Computed values

When the reaction Ta((CH3)3CN)(N(CH3)2)3* → Ta((CH3)3CN)(CH3NCH2)(N(CH3)2)2* + H* on N-terminated ε-TaN(10-11) is calculated with optB88-vdW//rev-vdW-DF2 (remark: this method puts whole depositions too far uphill), the energy change of the surface reaction, each species adsorbed on its own is -0.90 eV.
When a W adatom on Cu(110) is calculated with transition-state theory on r2SCAN+rVV10 (remark: this method missed its lab check on barriers; the adatom is metastable, as it's lower once it enters or rearranges the surface; functionals disagree on its spin; the prefactor is assumed, and may be tenfold off; only a scale, as the barrier is under 3 kT), the single-path hopping rate in the most favourable direction at 250 °C is 3.3e+11 s⁻¹ and the single-path hopping rate in the most favourable direction at 400 °C is 5.5e+11 s⁻¹.
We ran HISS on interstitial N$_2$ in a-InGaZnO$_4$ (cooling rate 270 K/ps) (vs. gas-phase N$_2$, Fermi level set to the CB edge, site by a void, relaxed structure for q = 0: N$_2$ molecule, r(N–In) = 2.49 Å at one end, no N–metal bond at the other) (remark: a learned potential made the glass; not checked against measurements; without dispersion; one site in one model) and found that its defect formation energy E^f[X^q] for q = 0 is 1.06 eV.
We ran RPBE-D3//r2SCAN+rVV10 on C$_2$H$_4$ on NH$_2$/H-terminated Si(100)-(2×1), one of each per dimer, with the NH$_2$ groups all on one side of the dimer row (molecularly adsorbed at 0.85 per nm²) (remark: not checked against measurements; at best metastable, as a reacted form is lower in r2SCAN+rVV10) and found that its adsorption energy E$_{ads}$ (negative = exothermic) is -0.22 eV.
When HfO2 (P21/c) (baddeleyite structure, axes a < b < c, β = 100°, in uniaxial strain normal to (010), lateral lattice held) is calculated with PBEsol (remark: not checked against measurements), the uniaxial-strain ideal strength σ$_{ideal}$ at the first Cauchy stress maximum is 24.2 GPa and the engineering strain at the peak of the tensile stress–strain curve is 8.2 %.
When an O atom (bonded to 1 In and 2 Ga at 1.87 to 2.17 Å) in a-In-Ga-O (cation ratio In:Ga = 2:1) (quenched structure 2, no defects) is calculated with r2SCAN (remark: such values missed their lab check; a learned potential made the glass; the sign means little, as η is near 1), the ¹⁷O QCC (C_Q) is -4.50 MHz and the electric field gradient asymmetry parameter is 0.96.
We ran r2SCAN on a single H substituting for one O in amorphous In–Ga oxide of composition In:Ga = 3:1 (q = -1, H bound to 3 In at 1.99/2.09/2.31 Å, closest H···O contact 2.42 Å) (remark: a learned potential made the glass; this method's wavenumbers just missed their lab check) and found that its wavenumber of the stiffest harmonic H mode is 1237 cm^-1 and its Q$_B$(H) is -0.52 e.
When the Cu$_{Si}$ defect in alpha-quartz silica (P3$_2$21) (charge -1, spin 1, about C2 symmetry, nucleus: Si with 4 O at 1.58 to 1.63 Å, 3.14 Å from the atom with the most spin, mean of 2 alike) is calculated with PBEsol on HSE06 geometries, the net unpaired spin inside the atomic Voronoi polyhedron is 0.008 electrons.
We ran r2SCAN-D4/SMD//B3LYP-D4 with 12 explicit outer waters on the ligand substitution reaction [Cr(H$_2$O)$_6$]³⁺ + C$_3$H$_4$N$_2$ → [Cr(C$_3$H$_4$N$_2$)(H$_2$O)$_5$]³⁺ + H$_2$O in water (ligand, in any protonation state: imidazole) (remark: the same calculation in ωB97M-V/SMD missed its lab check; the method's mean absolute error on like measurements is 1.9 log units) and found that its log10 of the association constant at 25 °C is 4.7.
We ran transition-state theory on HSE06-D3(BJ)//r2SCAN+rVV10 on H2 adsorbed on wz-CoO(0001) with 5.7 bridging OH nm⁻², as a model of the native oxide on cobalt (lateral cell area 1.40 nm², under 10 Pa of gas) (remark: not checked against measurements) and found that its base-10 logarithm of the equilibrium fractional coverage of the intact adsorbate at 250 °C, without reactions is -7.5.
When AlN(0001), with OH on three in four of the top Al atoms and H2O on the rest is calculated with HSE06//r2SCAN+rVV10 (remark: the slab has an unscreened polarization field; this level lies at the slab's back; the surface is metastable, as it has a lower form; a thin slab's edges, which may be those of its other face), the conduction-band minimum (CBM) referenced to vacuum is -3.51 eV.
We ran LAK on r2SCAN geometries on an O atom (bonded to 1 In and 2 Ga at 1.88 to 2.18 Å) in a-In-Ga-O (cation ratio In:Ga = 1:1) (quenched structure 2, no defects) (remark: such values missed their lab check; a learned potential made the glass) and found that its ¹⁷O QCC (C_Q) is 4.28 MHz.
We ran HSE06 on r2SCAN geometries on an In atom (bonded to 5 O and 1 H; to 5 O without the defect; 1.91 Å from the defect) at interstitial H (charge -1; as H on metal; nearest metals In at 1.8 Å, In at 1.9 Å, Zn at 3.1 Å, In at 3.3 Å and Ga at 3.3 Å) in a-In–Ga–Zn–O with cation ratio In:Ga:Zn = 4:1:1 (remark: such values missed their lab check, which had only other elements; a learned potential made the glass; usually not the lowest form at this charge) and found that its ¹¹⁵In nuclear quadrupole coupling constant (C_Q) is 180 MHz.
When a Ga atom (bonded to 5 O at 1.83 to 2.27 Å) in a-In–Ga–Zn–O with cation ratio In:Ga:Zn = 3:1:1 (quenched structure 1, no defects) is calculated with LAK on r2SCAN geometries (remark: such values missed their lab check; a learned potential made the glass), the ⁷¹Ga quadrupolar coupling constant C_Q is 24.8 MHz.
We ran DD-PBE0 on an interstitial O$_2$ in amorphous InGaZnO_x (In:Ga:Zn = 1:1:2) (void-adjacent site where it sits as triplet O$_2$ in charge state 0, neither O bonded to a metal, E$_F$ at the CBM, relative to O$_2$ gas) (remark: a learned potential made the glass; not checked against measurements, and a related check on crystals missed; without dispersion; one site in one model) and found that its defect formation energy E^f[X^q] for q = 0 is 0.72 eV.
We ran r2SCAN on LuIrGe (Pnma) (r2SCAN cell and atomic positions, with c > a > b) and found that its resistivity–mean free path product for transport along a, constant-λ approximation is 44.7 ×10⁻¹⁶ Ω m², its product of bulk resistivity and electron mean free path for current along b, with constant mean free path is 27.7 ×10⁻¹⁶ Ω m², its (ρ₀λ)_c, constant mean free path is 33.1 ×10⁻¹⁶ Ω m² and its ρλ product (constant mean free path, from the direction-averaged conductivity) is 33.8 ×10⁻¹⁶ Ω m².